Calculated properties

DFT-HSE06 run on an O vacancy with added 2 H near the interface of amorphous Al2O3 on amorphous SiO2, 2.1 Å into the amorphous Al2O3 from interface 1 (remark: one site in one model; the passivant doesn't stay bonded at the defect; an unsure charge correction; this method missed its lab check) finished: Fermi level above the amorphous Al2O3 VBM at which charge states +4 and +2 have equal formation energy = 2.12 eV